{"compound": "RhCo4", "space_group": "#87", "method": "r2SCAN meta-GGA", "unit-cell parameter a [angstrom]": 5.713, "c-axis length [angstrom]": 3.568, "density ρ [g/cm³]": 9.657, "average nearest-neighbor distance ⟨dNN⟩ [angstrom]": 2.508, "average distance between Rh and its 12 nearest neighbours [angstrom]": 2.554}
{"compound": "Cs2Ac2SeS3", "space_group": "#6", "system": "+0.8% uniaxial strain parallel to [100]", "method": "r2SCAN meta-GGA", "unit-cell parameter a [angstrom]": 7.884, "unit-cell edge length b [angstrom]": 4.506, "c-axis length [angstrom]": 8.587, "density ρ [g/cm³]": 5.112, "average nearest-neighbor distance ⟨dNN⟩ [angstrom]": 3.180, "shortest Ac–X distance (X in the first shell) [angstrom]": 3.015}
{"compound": "orthorhombic copper germanium selenide", "space_group": "#44", "method": "r2SCAN meta-GGA", "unit-cell parameter a [angstrom]": 3.987, "unit-cell edge length b [angstrom]": 11.72, "c-axis length [angstrom]": 5.538, "density ρ [g/cm³]": 5.602, "average nearest-neighbor distance ⟨dNN⟩ [angstrom]": 2.386, "minimum pair distance r_min around Cu sites [angstrom]": 2.387, "observed": "a = 5.589, c = 5.485 Å (298 K, on the paper's own axes), density = 5.57 g/cm³"}
{"compound": "CoNiTe2O2", "space_group": "#99", "method": "DFT (PBEsol)", "unit-cell parameter a [angstrom]": 3.695, "c-axis length [angstrom]": 7.617, "density ρ [g/cm³]": 6.465, "average nearest-neighbor distance ⟨dNN⟩ [angstrom]": 2.090, "shortest Ni–X distance (X in the first shell) [angstrom]": 1.908, "distance from nickel to the furthest atom in its first coordination sphere [angstrom]": 1.908}
{"compound": "Ti4ZnInN2", "space_group": "P-6m2", "method": "r2SCAN meta-GGA", "unit-cell parameter a [angstrom]": 3.043, "c-axis length [angstrom]": 13.62, "density ρ [g/cm³]": 6.077, "average nearest-neighbor distance ⟨dNN⟩ [angstrom]": 2.282, "shortest N–X distance (X in the first shell) [angstrom]": 2.078, "distance from nitrogen to the furthest atom in its first coordination sphere [angstrom]": 2.085}
{"compound": "YFe2GeSi", "space_group": "#107", "system": "-0.75% (001) biaxial strain", "method": "DFT (PBEsol)", "unit-cell parameter a [angstrom]": 3.908, "c-axis length [angstrom]": 9.747, "density ρ [g/cm³]": 6.723, "average nearest-neighbor distance ⟨dNN⟩ [angstrom]": 2.409, "shortest Si–X distance (X in the first shell) [angstrom]": 2.233, "distance from silicon to the furthest atom in its first coordination sphere [angstrom]": 2.233}
{"compound": "Ti3MoGe2", "space_group": "#10", "method": "r2SCAN meta-GGA", "unit-cell parameter a [angstrom]": 4.218, "unit-cell edge length b [angstrom]": 3.498, "c-axis length [angstrom]": 6.639, "density ρ [g/cm³]": 6.878, "average nearest-neighbor distance ⟨dNN⟩ [angstrom]": 2.680, "average distance between Mo and its 12 nearest neighbours [angstrom]": 2.802}
{"compound": "Ti3MoCo2", "space_group": "P4/mmm", "method": "r2SCAN meta-GGA", "unit-cell parameter a [angstrom]": 3.042, "c-axis length [angstrom]": 8.982, "density ρ [g/cm³]": 7.143, "average nearest-neighbor distance ⟨dNN⟩ [angstrom]": 2.605, "average distance between Mo and its 8 nearest neighbours [angstrom]": 2.656}
{"compound": "wurtzite BeO", "space_group": "P63mc", "system": "-2.25% uniaxial strain along [0001]", "method": "r2SCAN meta-GGA", "unit-cell parameter a [angstrom]": 2.704, "c-axis length [angstrom]": 4.277, "density ρ [g/cm³]": 3.066, "average nearest-neighbor distance ⟨dNN⟩ [angstrom]": 1.628, "shortest O–X distance (X in the first shell) [angstrom]": 1.628, "distance from oxygen to the furthest atom in its first coordination sphere [angstrom]": 1.643, "observed": "unstrained BeO (bromellite, wurtzite type, P63mc): a = 2.69, c = 4.34 Å; unstrained BeO (α, P63mc): density = 3.01 g/cm³"}
{"compound": "Rb2Li2ThO4", "space_group": "#12", "method": "r2SCAN meta-GGA", "unit-cell parameter a [angstrom]": 12.79, "unit-cell edge length b [angstrom]": 3.624, "c-axis length [angstrom]": 6.735, "density ρ [g/cm³]": 5.500, "average nearest-neighbor distance ⟨dNN⟩ [angstrom]": 2.213, "β (conventional cell) [degrees]": 111.5}
{"compound": "CsRb2ReO4", "space_group": "I-4", "system": "+2.4% biaxial strain in the (001) plane", "method": "r2SCAN meta-GGA", "unit-cell parameter a [angstrom]": 6.697, "c-axis length [angstrom]": 7.962, "density ρ [g/cm³]": 5.153, "average nearest-neighbor distance ⟨dNN⟩ [angstrom]": 2.242, "shortest Re–X distance (X in the first shell) [angstrom]": 1.823, "distance from rhenium to the furthest atom in its first coordination sphere [angstrom]": 1.823}
{"compound": "YRuRh2C", "space_group": "#123", "method": "r2SCAN meta-GGA", "unit-cell parameter a [angstrom]": 4.161, "c-axis length [angstrom]": 4.113, "density ρ [g/cm³]": 9.508, "average nearest-neighbor distance ⟨dNN⟩ [angstrom]": 2.240}
{"compound": "NaBiTe2", "space_group": "#166", "method": "r2SCAN meta-GGA", "unit-cell parameter a [angstrom]": 4.483, "c-axis length [angstrom]": 22.76, "density ρ [g/cm³]": 6.126, "average nearest-neighbor distance ⟨dNN⟩ [angstrom]": 3.183, "average distance between Bi and its 6 nearest neighbours [angstrom]": 3.156}
{"compound": "TaAsO5", "space_group": "#129", "system": "-1.2% uniaxial strain parallel to [110]", "method": "r2SCAN meta-GGA", "unit-cell parameter a [angstrom]": 6.691, "c-axis length [angstrom]": 3.977, "density ρ [g/cm³]": 6.267, "⟨ε⊥⟩ [%]": 0.425}
{"compound": "BaCaOS", "space_group": "#186", "method": "r2SCAN meta-GGA", "unit-cell parameter a [angstrom]": 4.296, "c-axis length [angstrom]": 12.99, "density ρ [g/cm³]": 3.606, "average nearest-neighbor distance ⟨dNN⟩ [angstrom]": 2.409}
{"compound": "ordered Sn0.2Ge0.8", "space_group": "#160", "system": "+1.6% uniaxial strain parallel to [0001]", "method": "r2SCAN meta-GGA", "unit-cell parameter a [angstrom]": 4.137, "c-axis length [angstrom]": 51.64, "density ρ [g/cm³]": 5.327, "average nearest-neighbor distance ⟨dNN⟩ [angstrom]": 2.521, "shortest Sn–X distance (X in the first shell) [angstrom]": 2.592, "distance from tin to the furthest atom in its first coordination sphere [angstrom]": 2.682}